When a neutral oxygen-site vacancy (V_O) (next to 3 Mg and 1 Zn) in MgZnO2 (P-421m) (32-atom cell, chemical potentials of the pure elements) is calculated with r2SCAN+rVV10, the E_f is 5.87 eV.